transition-state theory on rev-vdW-DF2//r²SCAN+rVV10 predicts that WCl5 adsorbed on a full inhibitor layer of bis(dimethylamino)dimethylsilane (bound by SiMe2(NMe2)2 + H* → SiC4H12N* + C2H7N; 2.1 per nm²), less one molecule per cell, on amorphous SiO2 with 4.1 OH per nm² (1.45 nm² cell) (remark: not checked against measurements; a better pose may have been missed; one patch of a glass that a learned potential made; the reference layer relaxed to a lower form; the slab has a lower form; with estimated vibrations) has an E_a(molecular desorption, 400 °C) in the Arrhenius rate law of 0.77 eV, a log10[k_des,mol (s⁻¹)] at 250 °C of 10.2, a log10[k_des,mol (s⁻¹)] at 400 °C of 11.9 and a log10[k_des,mol (s⁻¹)] at 550 °C of 12.9.

transition-state theory on optB88-vdW//r²SCAN+rVV10 gives tricarbonyl(trimethylenemethane)ruthenium adsorbed on a full inhibitor layer of butanal (bound by butanal → C4H8O*; 0.9 per nm²) on amorphous Si3N4, surface groups: 4.3 NH2/nm² + 4.3 NH/nm² (1.16 nm² supercell) (remark: not checked against measurements; one patch of a glass that a learned potential made; the slab has a lower form; with estimated vibrations) an E_a(molecular desorption, 250 °C) in the Arrhenius rate law of 0.80 eV, a log10[k_des,mol (s⁻¹)] at 150 °C of 8.1, a log10[k_des,mol (s⁻¹)] at 250 °C of 9.9 and a log10[k_des,mol (s⁻¹)] at 350 °C of 11.1.

transition-state theory on r²SCAN+rVV10 gives pentakis(dimethylamido)tantalum adsorbed on a full inhibitor layer of acetylacetone (enol) (bound by Hacac → C5H7O2* + ½ H2; 2.7 per nm²), less one molecule per cell, on clean (110) surface of tungsten (1.48 nm² supercell) (remark: not checked against measurements; with estimated vibrations) an E_a(molecular desorption, 250 °C) in the Arrhenius rate law of 0.99 eV, a lg(A/s⁻¹) for desorption of the undissociated molecule, T = 250 °C of 19.6, a log10[k_des,mol (s⁻¹)] at 150 °C of 7.8, a log10[k_des,mol (s⁻¹)] at 250 °C of 10.1 and a log10[k_des,mol (s⁻¹)] at 350 °C of 11.6.

transition-state theory on r²SCAN+rVV10 predicts that TaCl5 adsorbed on a full inhibitor layer of butanethiol (bound by BuSH → C4H9S* + ½ H2; 5.9 per nm²) on clean (110) surface of molybdenum (1.54 nm² supercell) (remark: not checked against measurements; with estimated vibrations) has an E_a(molecular desorption, 400 °C) in the Arrhenius rate law of 0.65 eV, a lg(A/s⁻¹) for desorption of the undissociated molecule, T = 400 °C of 16.7, a log10[k_des,mol (s⁻¹)] at 250 °C of 10.4, a log10[k_des,mol (s⁻¹)] at 400 °C of 11.8 and a log10[k_des,mol (s⁻¹)] at 550 °C of 12.7.

transition-state theory on optB88-vdW//r²SCAN+rVV10 gives 1-hexene adsorbed on pristine (100) surface of TiN (1.16 nm² supercell) (remark: not checked against measurements; crowded by its periodic images) an E_a(molecular desorption, 250 °C) in the Arrhenius rate law of 0.78 eV, a log10[k_des,mol (s⁻¹)] at 150 °C of 8.3, a log10[k_des,mol (s⁻¹)] at 250 °C of 10.1, a log10[k_des,mol (s⁻¹)] at 350 °C of 11.3 and a log10[k_des,mol (s⁻¹)] at 450 °C of 12.1.

transition-state theory on optB88-vdW//r²SCAN+rVV10 gives bis(cyclopentadienyl)ruthenium adsorbed on a full inhibitor layer of acetylacetone (enol) (bound by Hacac → C5H7O2* + ½ H2; 2.5 per nm²), less one molecule per cell, on clean (0001) surface of ruthenium (1.57 nm² supercell) (remark: not checked against measurements; with estimated vibrations) an E_a(molecular desorption, 250 °C) in the Arrhenius rate law of 0.76 eV, a log10[k_des,mol (s⁻¹)] at 150 °C of 7.2, a log10[k_des,mol (s⁻¹)] at 250 °C of 9.0 and a log10[k_des,mol (s⁻¹)] at 350 °C of 10.1.

transition-state theory on r²SCAN+rVV10 gives MoO2Cl2 adsorbed on a full inhibitor layer of pivalic acid (bound by tBuCOOH + OH* → C5H9O2* + H2O; 3.6 per nm²), less one molecule per cell, on a-Al2O3 with a surface OH coverage of 7.2 per nm² (1.11 nm² supercell) (remark: not checked against measurements; one patch of a glass that a learned potential made; the slab has a lower form; with estimated vibrations) an E_a(molecular desorption, 400 °C) in the Arrhenius rate law of 1.04 eV, a lg(A/s⁻¹) for desorption of the undissociated molecule, T = 400 °C of 17.3, a log10[k_des,mol (s⁻¹)] at 250 °C of 7.2, a log10[k_des,mol (s⁻¹)] at 400 °C of 9.5 and a log10[k_des,mol (s⁻¹)] at 550 °C of 10.9.

transition-state theory on r²SCAN+rVV10 gives bis(cyclopentadienyl)dimethylhafnium adsorbed on a full inhibitor layer of aniline (bound by aniline + OH* → C6H6N* + H2O; 4.2 per nm²) on a-HfO2 with a surface OH coverage of 6.7 per nm² (1.19 nm² supercell) (remark: not checked against measurements; one patch of a glass that a learned potential made; with estimated vibrations) an E_a(molecular desorption, 250 °C) in the Arrhenius rate law of 0.56 eV, a lg(A/s⁻¹) for desorption of the undissociated molecule, T = 250 °C of 17.8, a log10[k_des,mol (s⁻¹)] at 150 °C of 11.1 and a log10[k_des,mol (s⁻¹)] at 250 °C of 12.4.